At the r2SCAN+rVV10 level, a neutral Bi vacancy in La2Bi in I4/mmm (Bi-rich) shows a formation energy of 4.32 eV.

At the hybrid DFT (HSE06) level, a Nb interstitial in Sr2NbN3 in C2/c, #15 shows a transition level above valence band (+5/+3) of 1.16 eV, a transition level below conduction band (+5/+3) of 2.20 eV, a transition level above valence band (+3/+2) of 1.54 eV, a transition level below conduction band (+3/+2) of 1.82 eV, a transition level above valence band (+2/+1) of 1.84 eV and a transition level below conduction band (+2/+1) of 1.52 eV.